Compound  Space group  Functional  Mass-specific isochoric heat capacity at 298 K [J g⁻¹ K⁻¹]
L-SbOF  Pnma  r2SCAN+rVV10  0.395
FeCoMg14O16  P4/mmm  r2SCAN+U  0.840
TiCu2Se3  C2/m  r2SCAN  0.343
Ca2Cu2HfS5  C2/m  r2SCAN  0.421
GaCaF5  C2/c  r2SCAN  0.715
SrMgBiF  P4/nmm  r2SCAN+rVV10  0.277
RhYTe  F-43m  r2SCAN  0.225
CdCuAgSiS4  I-4  r2SCAN  0.403
Bi2PrO4Cl  P4/mmm  r2SCAN  0.261
BeS  P6_3mc  r2SCAN  0.876
ZnRb3Br5  Pnma  r2SCAN+rVV10  0.305
CrAlZnO4  Imma  r2SCAN+U  0.585
alpha-MnMoO4-type CrVO4  C2/m  r2SCAN+U  0.634
ZnGdAsO  P4/nmm  r2SCAN  0.287
BaNa4Cl6  Cmcm  r2SCAN+rVV10  0.594
MnTlF4  C2/c  r2SCAN+U  0.387
K3Ag3As2  R-3m  r2SCAN+rVV10  0.328
PdAg3F7  Cm  r2SCAN  0.430
AuCuSe2S2  P2_1/m  r2SCAN  0.288
SnAl4O7  Pmn2_1  r2SCAN  0.593
NiCa2TeO6  P2_1/c  r2SCAN+U  0.531
HfH2S  R3m  r2SCAN  0.252
V2MgO4  Cm  r2SCAN+U  0.680
Mg7Cu2O9  P-1  r2SCAN  0.774